DFT results

formula  space group  case  theory  remark  result
Ca2PdAu3In2  P3m1  +2% biaxial strain in the (0001) plane, other dimensions held  TM  -  mean density of states in a window of roughly ±0.2 eV centred on EF 0.486 states/eV per atom
tetragonal Ba₄Ge₃O₁₀  I4/mmm, tetragonal  -  HSE06  -  theoretical direct band gap 2.203 eV
monoclinic WMo₂VO₈  P2/m, monoclinic  -  LDA  -  mean density of states in a window of roughly ±0.4 eV centred on EF 0.492 states/eV per atom
zinc-blende SiGe  F-43m  -2.4% uniaxial strain along [001]  MACE-MPA-0 (machine-learned potential)  -  energy relative to the unstrained structure 3.031 meV/atom; applied uniaxial stress (σ > 0 for tension) -1.812 GPa
hexagonal Lu₃Zn₄Si₂  P6̄2m, hexagonal  -  r2SCAN+SOC  -  formation energy from the elements -0.59 eV/atom
rhombohedral FeCoPt₅  R3m, rhombohedral  uniaxial [0001] strain of +0.5%  GGA-PBEsol  -  average strain perpendicular to the loading direction -0.129 %
monoclinic Nb₂CrMn₃Ni₆  C2/m, monoclinic  in the unit cell of Nb₂CrMn₃Ru₆  HSE06  -  magnetic moment per atom 1.76 Bohr magnetons per atom
rhombohedral BiFeO₃  R3c, rhombohedral  shear strain of +5.4% between the [11̄00] and [112̄0] directions  GGA-PBEsol  doubtful  conduction-band effective mass 3.89 m₀
tetragonal CrFe₅Pd₂  I4/mmm, tetragonal  -  rVV10  doubtful  mean density of states in a window of roughly ±0.2 eV centred on EF 1.067 states/eV per atom; near-EF spin polarization -30.35 %; arithmetic mean of the Voigt and Reuss shear moduli 74.46 GPa; Young's modulus E in the Hill approximation 183.0 GPa; single-crystal elastic constant C11 156.6 GPa; single-crystal elastic constant C12 65.32 GPa
CaCu2SiTe3S  Pc  -  PBEsol+D3(BJ)  doubtful  reciprocal of the direction-averaged inverse hole effective mass 0.362 m₀
trigonal Mg₃Cu₂Zn₂P₄  P3̄m1, trigonal  uniaxial [112̄0] strain of -0.8%  GGA-PBEsol  -  average volume per atom 16.0 Å3/atom
monoclinic In₄AlN₃As₂  Cm, monoclinic  under uniaxial strain of +2% in the [010] direction, other dimensions fixed  HSE06  -  mean density of states in a window of roughly ±0.2 eV centred on EF 0.041 states/eV per atom; energy relative to the unstrained structure 3.808 meV/atom; applied uniaxial stress (σ > 0 for tension) 3.330 GPa
hexagonal CeNiSi  P6₃/mmc, hexagonal  in the unit cell of CeNiGe  GGA-PBEsol  -  maximum local spin moment 0.000 μB
tetragonal FePd₆Sb  P4/mmm, tetragonal  -1.5% equibiaxial strain in (001)  GGA-PBEsol  -  average volume per atom 14.8 Å3/atom
monoclinic Na₂ScBiSe₂S₂  P2/m, monoclinic  -  PET-MAD-S 1.6 (machine-learned potential)  without LO-TO splitting  highest phonon wavenumber at q = 0 (without LO–TO splitting) 264 cm⁻¹
trigonal Sr₆Pt₂Au  P3̄1m, trigonal  +1.2% equibiaxial strain in (0001)  r²SCAN  -  unit cell dimension a 7.620 Å; unit-cell edge length c 7.073 Å; crystal density 5.196 g/cm3; average nearest-neighbor distance 3.042 Å; shortest Sr–neighbor distance in the first coordination shell 3.023 Å; largest Sr–ligand distance in the first coordination shell 3.189 Å
orthorhombic Mg₅Ag₆Cd  Immm, orthorhombic  -  GGA-PBEsol  -  lowest Γ-point phonon frequency excluding acoustic modes (imaginary reported as negative) 29.01 cm⁻¹
Fe3GaAl2  P4/mmm  -  HSE06  -  maximum local spin moment 2.417 μB
monoclinic BaAsTe₂F  C2/m, monoclinic  in the unit cell of BaSbTe₂F  r2SCAN+D3(BJ)  -  theoretical electronic band gap 0.29 eV
trigonal Ca₂SeF₂  P3̄m1, trigonal  -  LDA  doubtful  reciprocal of the direction-averaged inverse hole effective mass 0.815 m₀
Hg2Cd3S5  R3m  -  r²SCAN  -  crystal density 5.792 g/cm3; average nearest-neighbor distance 2.554 Å; unit cell dimension a 4.181 Å; unit-cell edge length c 51.07 Å; average distance from the S site to its 4 nearest neighbors 2.558 Å
Rh2PbAs  Pmc21  -  r2SCAN+SOC  -  mean density of states in a window of roughly ±0.2 eV centred on EF 0.303 states/eV per atom
hexagonal Ge2Bi2Te5  P-3m1  -1.6% biaxial strain in the (0001) plane  LDA  doubtful: the gap is so narrow that the bands may be inverted  conduction-band effective mass 0.12 m₀
cubic Au₂Ge  Fm3̄m, cubic  in the unit cell of Au₂Si  HSE06  -  theoretical electronic band gap 0.00 eV
tetragonal Mn₃AuN  P4̄m2, tetragonal  -  MACE-MPA-0 (machine-learned potential)  -  formation energy from the elements -0.24 eV/atom
monoclinic TiSn₃S₆Se₂  C2, monoclinic  +0.8% equibiaxial strain in (100)  GGA-PBEsol  doubtful: the gap is so narrow that the bands may be crossed or inverted  theoretical electronic band gap 0.08 eV
TiGeO4  I-4m2  -  GGA-PBEsol  -  average volume per atom 11.1 Å3/atom
tetragonal SrMoO₄  I4₁/a, tetragonal  external pressure of 16 GPa  TASK  doubtful  reciprocal of the direction-averaged inverse hole effective mass 2.797 m₀
SrPbGeSe4  Ama2  -  HSE06  -  threshold energy for strong absorption (10 per micrometer) 2.850 eV; R(589 nm) 24.82 %; n(589 nm) 2.986; imaginary part of the refractive index at 589 nm 0.000; n(193 nm) 2.045; imaginary part of the refractive index at 193 nm 1.957
CaMnO2  P4/mmm  on the lattice of CaFeO2  GGA-PBEsol  -  mean density of states in a window of roughly ±0.2 eV centred on EF 0.283 states/eV per atom; average band velocity magnitude at EF 2.529 10⁵ m/s; near-EF spin polarization -65.86 %; maximum local spin moment 2.993 μB
tetragonal SeO₂  P4₂/mbc, tetragonal  -  Hartree-Fock  -  theoretical direct band gap 13.29 eV
Nb5CoZn4  P4/mmm  -  r²SCAN  -  mean density of states in a window of roughly ±0.2 eV centred on EF 0.608 states/eV per atom; near-EF spin polarization -6.62 %; arithmetic mean of the Voigt and Reuss shear moduli 69.04 GPa; Young's modulus E in the Hill approximation 179.8 GPa; single-crystal elastic constant C11 236.7 GPa; single-crystal elastic constant C12 95.06 GPa